First-principles data

tetragonal LiCdBN2 [#119] by PBEsol => computed electronic band gap 1.41 eV
monoclinic AgP3O8 [#12] by r2SCAN => E_f -1.96 eV per atom
orthorhombic Si2CP4 [#41] by PET-OMat-S (machine-learned potential) => compression modulus 26 GPa
AlW7 [P4/mmm] by PBEsol => average DOS within approximately ±0.2 eV of the Fermi level 0.579 states/eV per atom
PbHg4S5 [I4/mmm] by HSE06 => computed electronic band gap 0.00 eV
rhombohedral cadmium chromium fluoride (CdCrF6) [#148], constrained to the CdMoF6 lattice by PBEsol => maximum local spin moment 1.698 Bohr magnetons
hexagonal SrHOCl [#186], +0.75% biaxial strain parallel to (11-20) by PBEsol => conduction-band effective mass 0.40 m0
tetragonal cesium copper carbide (CsCuC2) [#123] by LDA => conduction-band effective mass 0.47 m0